According to PBE+U, the Eu-Nd-Hg compound Eu₃Nd₄Hg₃ (P6₃mc) has a lattice constant a of 10.88 Å and a lattice constant c of 6.710 Å.